DD-RSH-CAM run on rhombohedral bismuth(III) telluride in #166, Na(Bi) center finished: nearest-neighbour distance d_NN of Na (neighbour: Te), charge -2 = 3.13 angstrom, off-center distance of the Na dopant, charge state -2 = 0.02 angstrom